Formula	Method	dTS(C–C) of the breaking bond [angstrom]	ν_imag of the transition state (magnitude, slab frozen) [1/cm]	Bader charge on the adsorbate in the transition state (net) [e]	ZPE correction to the forward barrier [eV]
reaction CH3C* → CH3* + C* on N-terminated ε-TaN(10-11)	rev-vdW-DF2	2.28	328	-1.37	-0.09